First-principles data

Calculations on a single Cu adatom on 1.5% biaxially tensile-strained Ni(111) with RPBE yield a distance to the nearest Ni atom (at the easiest hop's saddle) of 2.35 Å, a height above the clean surface's outermost atom (at the easiest hop's saddle) of 1.89 Å, a Bader charge (at the easiest hop's saddle) of 0.06 e and a magnitude of its Hirshfeld spin moment (at the easiest hop's saddle) of 0.04 μB. Calculations on Co/Ni(2 ML)/Cu(111) (single adatom, pseudomorphic film) with PBEsol (remark: the added element's arrangement is assumed) yield a distance to the nearest Ni atom (at its lowest site) of 2.20 Å, a height above the clean surface's outermost atom (at its lowest site) of 1.55 Å, a Bader charge (at its lowest site) of 0.18 e, a magnitude of its Hirshfeld spin moment (at its lowest site) of 2.16 μB and an energy in the hcp hollow less that in the fcc hollow of -0.067 eV.